Simulation summary

Within mBEEF, rhombohedral GeCl₃ (#148) is found to have a median of the optical transition energies of 9.333 eV. rhombohedral bismuth aluminum fluoride BiAlF₆ (#148) was studied in DFT (PBEsol), where its median of the optical transition energies equals 8.988 eV. Within DFT (PBEsol), BiInO3 (Pna21) (+2.25% biaxial strain in the (100) plane) is found to have a median of the optical transition energies of 5.621 eV, a strain energy E_s of 4.511 meV per atom and an average in-plane stress (tensile positive) of 2.465 GPa. Within rev-vdW-DF2, YInCl6 (C2/c) is found to have a median of the optical transition energies of 8.171 eV and an energy difference ΔE with respect to the C2 ordered configuration of -6.850 meV per atom. BeCu2GeS4 (I-4) was studied in r2SCAN meta-GGA, where its median of the optical transition energies equals 5.455 eV. Within r2SCAN meta-GGA, SnZn6S7 (R3m) is found to have a median of the optical transition energies of 6.097 eV. Within LAK, monoclinic Ca₅B₃O₉F (#8) (+6.75% shear, axes [100] and [010]) is found to have a median of the optical transition energies of 11.22 eV. YScO3 (Pnma) (+0.5% uniaxial strain along [100]) was studied in DFT (PBEsol), where its median of the optical transition energies equals 8.127 eV, its strain energy E_s equals 0.217 meV per atom and its uniaxial tensile stress (negative in compression) equals 1.289 GPa. orthorhombic cadmium titanate (#62) (uniaxial ε_[001] = +1.6%, ε_⊥ = 0) was studied in DFT (PBEsol), where its median of the optical transition energies equals 4.574 eV, its strain energy E_s equals 2.584 meV per atom and its uniaxial tensile stress (negative in compression) equals 5.130 GPa. SiGe (P-4m2) (+1.5% biaxial strain in the (100) plane, other dimensions held) was studied in r2SCAN-L, where its median of the optical transition energies equals 3.636 eV, its strain energy E_s equals 5.845 meV per atom and its average in-plane stress (tensile positive) equals 3.127 GPa. rhombohedral PtN₂O₂ (#166) (+2.4% strain applied along the [11̄00] axis) was studied in rev-vdW-DF2, where its median of the optical transition energies equals 4.436 eV, its strain energy E_s equals 4.145 meV per atom and its uniaxial tensile stress (negative in compression) equals 4.224 GPa. Within r2SCAN meta-GGA, Cd3SnSi2O8 (C2/m) (on the lattice of Mg3SnSi2O8) is found to have a median of the optical transition energies of 8.160 eV. Within r2SCAN meta-GGA, tetragonal In₄Al₂Sb₃As₃ (#115) ((001) plane strained biaxially by -2.4%) is found to have a median of the optical transition energies of 3.856 eV, a strain energy E_s of 9.037 meV per atom and an average in-plane stress (tensile positive) of -2.069 GPa. Ca3NiMnO6 (R-3c) was studied in r2SCAN meta-GGA (remark: not the ground state; doubtful: two programs disagree under PBEsol), where its median of the optical transition energies equals 6.900 eV. trigonal Sc₂CdGeO₅ (#156) (cell parameters taken from Sc₂ZnGeO₅) was studied in rev-vdW-DF2, where its median of the optical transition energies equals 5.798 eV. Within r2SCAN meta-GGA, cinnabar CdTe (P3121) (+1.2% shear strain between [11-20] and [0001]) is found to have a median of the optical transition energies of 3.680 eV, a strain energy E_s of 0.270 meV per atom and a shear stress τ of 0.232 GPa. Within DFT (PBEsol), monoclinic strontium molybdenum oxide Sr₃MoO₆ (#12) (at 5 GPa) is found to have a median of the optical transition energies of 7.524 eV. Within DFT (PBEsol), orthorhombic potassium indium sulfide KInS₂ (#56) (cell parameters taken from AgInS₂) (remark: doubtful: a control may not isolate what it is meant to, or may not be quite as described) is found to have a median of the optical transition energies of 5.458 eV. tetragonal barium strontium titanium oxide Ba₂Sr₄TiO₈ (#139) was studied in HLE16, where its median of the optical transition energies equals 8.517 eV. Within HSE06+BSE, orthorhombic ordered Cd₀.₇₅Hg₀.₂₅S (#38) ((010) plane strained biaxially by -1.5%) is found to have a median of the optical transition energies of 4.671 eV. Within MS2, rhombohedral calcium lanthanum hafnium oxide CaLa₂HfO₆ (#148) is found to have a median of the optical transition energies of 8.546 eV. monoclinic ordered In₀.₂₅Al₀.₅Ga₀.₂₅As₀.₅P₀.₅ (#8) was studied in DFT (PBEsol), where its median of the optical transition energies equals 4.070 eV. orthorhombic SrSnO₃ (strontium stannate) (#74) ((100) plane strained biaxially by -2%) was studied in r2SCAN meta-GGA, where its median of the optical transition energies equals 9.858 eV, its strain energy E_s equals 12.41 meV per atom and its average in-plane stress (tensile positive) equals -7.379 GPa. Within DFT (PBEsol), rhombohedral PbGe₃Te₄ (#160) (at 3 GPa) is found to have a median of the optical transition energies of 1.489 eV. monoclinic AgVO₃ (silver metavanadate) (#12) was studied in r2SCAN meta-GGA, where its median of the optical transition energies equals 5.143 eV. ZnTe (P42/mnm) was studied in mTASK, where its median of the optical transition energies equals 5.811 eV. AgAlGeS4 (I-4) (+2% uniaxial strain along [001], other dimensions held) was studied in TASK, where its median of the optical transition energies equals 7.431 eV. monoclinic gallium titanium oxide Ga₄TiO₈ (#12) (+4.5% shear, axes [001] and [010]) was studied in r2SCAN meta-GGA, where its median of the optical transition energies equals 8.461 eV, its strain energy E_s equals 6.004 meV per atom and its shear stress τ equals 3.750 GPa. CsIF6 (R-3) was studied in HSE06+BSE, where its median of the optical transition energies equals 9.294 eV. Within DFT (PBEsol), tetragonal lutetium indium gallium nitride Lu₂InGa₂N₅ (#107) is found to have a median of the optical transition energies of 4.829 eV. hexagonal lithium bismuth oxide LiBiO₂ (#194) was studied in HSE06+BSE, where its median of the optical transition energies equals 4.744 eV. orthorhombic InSeCl (indium selenide chloride) (#59) was studied in HSE06+BSE, where its median of the optical transition energies equals 5.100 eV.